Calculated properties

According to ωB97X-D3(BJ), an intermediate of the gas-phase addition MoO2(acac)2 + BCl3 → MoO(BCl2O)(acac)2Cl (singlet, with both the old and the new bonds; acac: acetylacetonate) has a B-Cl distance (bond that the reaction breaks) of 2.03 Å, a B-Cl Mayer bond order (bond that the reaction breaks) of 0.61, a Mo-Cl distance (bond that the reaction forms) of 2.53 Å, a Mo-Cl Mayer bond order (bond that the reaction forms) of 0.73, a B-O distance (bond that the reaction forms) of 1.42 Å and a B-O Mayer bond order (bond that the reaction forms) of 1.04.